Task: estimate the DFT (PBE) result for a neutral Mg-on-Zn antisite in MgCd2ZnSe4 [I-4] (32-atom cell, from the pure elements).
Answer: formation energy -1.1 eV

Q: What does MACE-MPA-0 (machine-learned potential) give for a neutral S-on-Se antisite in Mo2S3Se [Pmn21] (24-atom cell, from the pure elements) (remark: doubtful: it includes the strain energy of another functional's geometry)?
A: The formation energy is -0.5 eV.

Task: estimate the optB88-vdW result for a neutral tellurium vacancy (next to 3 Sb) in Ge₂SbAsTe₅ [P3m1] (36-atom cell, from the pure elements) (remark: doubtful: it includes the strain energy of another functional's geometry).
Answer: formation energy 1.2 eV

Task: estimate the DFT (PBEsol) result for the neutral nitrogen self-interstitial in delta′-NbN [P6₃/mmc] (36-atom cell, Nb-rich).
Answer: formation energy 6.8 eV